Simulation summary

formula  space group  method  remark  result
GaN–amorphous AlO1.29N0.14 interface  -  r2SCAN with hybrid band edges  a learned potential made the glass  valence-edge offset (barrier for holes) 1.02 eV
TaN(10-11) [P-62m]/Li2Te(111) stack  -  r2SCAN+rVV10 with HSE06 band edges  this method failed a lab check: a barrier's change between two metals on one substrate  φBn 1.09 eV; φBp 1.83 eV
P4/mmm Ba2Nb5O9(001) on Fm-3m MgO(100)  -  r2SCAN+rVV10  -  closest atomic contact across the interface 2.16 Å; dipole-induced potential shift at the interface 0.190 eV
In0.5625Ga0.4375As–In0.625Al0.0625Ga0.3125As heterointerface, coherently strained to (001)-oriented InP  -  HSE06 + SOC  -  Ec(In0.625Al0.0625Ga0.3125As) - Ec(In0.5625Ga0.4375As) 0.00961 eV; Ev(In0.5625Ga0.4375As) - Ev(In0.625Al0.0625Ga0.3125As) 0.0190 eV; theoretical band gap of In0.5625Ga0.4375As 0.601 eV; theoretical band gap of In0.625Al0.0625Ga0.3125As 0.630 eV
cubic ZnS(110)/hexagonal BN(0001) heterostructure  -  r2SCAN+rVV10 with HSE06 band edges  -  Ev(ZnS) - Ev(BN) 0.00735 eV; Ec(ZnS) - Ec(BN) -2.11 eV
SrTe(100) with a TiSe2(0001) overlayer  -  r2SCAN+rVV10  -  closest atomic contact across the interface 3.31 Å; dipole-induced potential shift at the interface 0.852 eV
SnS2(0001) with a SnO2(100) overlayer, fit 2  -  r2SCAN+rVV10  -  work of separation W_sep 0.286 J m⁻²; closest atomic contact across the interface 3.01 Å; dipole-induced potential shift at the interface 0.329 eV
Os3Hf in contact with amorphous Al2O3  -  r²SCAN  a learned potential made the glass  Φm of the separated electrode 3.82 eV; unrelaxed Wad 2.62 J m⁻²
YScO3(001) with an IrO2(100) overlayer, fit 2  -  r2SCAN+rVV10  this method failed a lab check: work of separation  work of separation W_sep 3.54 J m⁻²
In0.3125Ga0.6875As0.75Sb0.25–AlAs0.3125Sb0.6875 heterointerface, coherently strained to (001)-oriented InP  -  HSE06 + SOC  -  Ec(AlAs0.3125Sb0.6875) - Ec(In0.3125Ga0.6875As0.75Sb0.25) 0.740 eV; Ev(In0.3125Ga0.6875As0.75Sb0.25) - Ev(AlAs0.3125Sb0.6875) 0.0884 eV; theoretical band gap of In0.3125Ga0.6875As0.75Sb0.25 0.495 eV; theoretical band gap of AlAs0.3125Sb0.6875 1.32 eV
YIr2Si2  P4/nmm  r²SCAN  the crystal is unstable  energy released on reaction with solid magnesium 0.13 eV per Mg atom
V(110) on a ZrO2(001) (tetragonal zirconia structure) substrate  -  r2SCAN+rVV10 with HSE06 band edges  -  φBn 1.02 eV
R-3m BaGeF6(10-10) on Ia-3 In2O3(100)  -  r2SCAN+rVV10  -  closest atomic contact across the interface 2.19 Å
ZrNi3(10-10) with a RuO2(100) overlayer, fit 3  -  r2SCAN+rVV10  -  work of separation W_sep 4.08 J m⁻²; closest atomic contact across the interface 1.82 Å; Φ(RuO2) − Φ(ZrNi3) 1.84 eV
MgBr2(0001) with a ScCl3(0001) overlayer  -  r2SCAN+rVV10  -  work of separation W_sep 0.177 J m⁻²; closest atomic contact across the interface 3.74 Å; dipole-induced potential shift at the interface -0.0575 eV
Ba3P4(010) with a KCl(100) overlayer  -  r2SCAN+rVV10  -  work of separation W_sep 0.352 J m⁻²; closest atomic contact across the interface 3.06 Å; dipole-induced potential shift at the interface -0.577 eV
Im-3m K(100) on P42/mnm MgSb2O6(001)  -  r2SCAN+rVV10 with HSE06 band edges  this method failed a lab check: a barrier's change between two metals on one substrate  φBn -0.0881 eV; φBp 3.36 eV
tetragonal GeO2(110) with a V2B3(010) overlayer  -  r2SCAN+rVV10  this method failed a lab check: work of separation  work of separation W_sep 2.43 J m⁻²
stack of two NbCoTe2 monolayers  -  r2SCAN+rVV10  this method failed a lab check: work of separation  ideal work of separation 0.370 J m⁻²
SiH/HfSe2 bilayer  -  r2SCAN+rVV10  -  Eb 8.68 meV Å⁻²; interlayer distance 2.73 Å; interface dipole (ID) -0.0264 eV
Ag(111)/Li2Te(111) stack  -  r2SCAN+rVV10 with HSE06 band edges  this method failed a lab check: a barrier's change between two metals on one substrate  φBn 1.20 eV; φBp 1.72 eV
RaLaFe2O5  P4/mmm  r2SCAN+U  -  ΔEf -2.53 eV/atom
(001) Zr3P surface  #62  r²SCAN  -  work function φ 3.68 eV
Ru(0001) on Zr-ended CaZrO3(010) (orthorhombic perovskite structure)  -  r2SCAN+rVV10  this method failed a lab check: a work of adhesion's change between two substrates  work of separation W_sep 1.67 J m⁻²; min(W_sep, 2γ_metal) 1.67 J m⁻²; equilibrium contact angle 119 °
Nb2SiS  #25  r²SCAN  -  D_calc 6.27 g/cc; energy above the convex hull of competing phases 189 meV atom⁻¹; cohesive energy 5.90 eV/atom; DOS at the Fermi level 0.24 per eV per atom
CaO(100) with an Al(111) overlayer  -  r2SCAN+rVV10  this method failed a lab check: work of separation  work of separation W_sep 0.810 J m⁻²
In0.6875Ga0.3125As–AlSb heterointerface, coherently strained to (110)-oriented GaSb  -  HSE06 + SOC  -  Ec(AlSb) - Ec(In0.6875Ga0.3125As) 1.49 eV; Ev(In0.6875Ga0.3125As) - Ev(AlSb) -0.139 eV; theoretical band gap of In0.6875Ga0.3125As 0.0788 eV; theoretical band gap of AlSb 1.43 eV
Rh(001) on a SrSnO3(001) (orthorhombic perovskite type) substrate  -  r2SCAN+rVV10  -  interfacial distance 1.49 Å
InP(110) with a LaOF(100) overlayer  -  r2SCAN+rVV10  -  work of separation W_sep 1.26 J m⁻²; closest atomic contact across the interface 2.16 Å; dipole-induced potential shift at the interface -2.38 eV
TiN(100)/single-layer HfS2 contact  -  r2SCAN+rVV10 with HSE06 band edges  this method failed a lab check: a barrier's change between two contacts, against spectra  φBn 0.234 eV; φBp 1.82 eV
SiO2(001) [I-42d] with a MgO(100) overlayer  -  r2SCAN+rVV10  -  closest atomic contact across the interface 1.64 Å; dipole-induced potential shift at the interface -3.58 eV
P-3m1 MgI2(0001) on P63/mmc MoTe2(0001)  -  r2SCAN+rVV10 with HSE06 band edges  -  Ev(MgI2) - Ev(MoTe2) -1.60 eV; Ec(MgI2) - Ec(MoTe2) 1.33 eV